Compound, Space group, System, Functional, Remark, Result, experimental value
ZnO, F-43m, -, PBE+D3(BJ), -, shear modulus (Hill average) 38.28 GPa; Young's modulus (Hill average) 105.1 GPa; elastic constant C11 161.6 GPa; elastic constant C12 124.9 GPa; elastic constant C44 62.37 GPa, "ZnO (hexagonal, P63mc): shear modulus = 45 GPa (293 K, polycrystal average from single-crystal data); ZnO (wurtzite, P63mc): Young's modulus = 126 GPa (Voigt average from measured single-crystal stiffnesses)"
rhombohedral ZnSnN₂ (zinc tin nitride), R3̄m, same cell size and shape as ZnGeN₂, PBE, -, theoretical band gap 1.3 eV, -
tetragonal HgZn₂PSb, P4mm, same cell size and shape as HgZn₂PAs, PBE+D3(BJ), doubtful, density of states within about 0.2 eV of the Fermi level 0.356 states/eV per atom, -
monoclinic ordered In₀.₅Ga₀.₅S₀.₅Te₀.₅, Pm, "(001) biaxial strain, ε = +2.4%", MACE-MPA-0 (machine-learned potential), -, volume 32 Å³/atom, -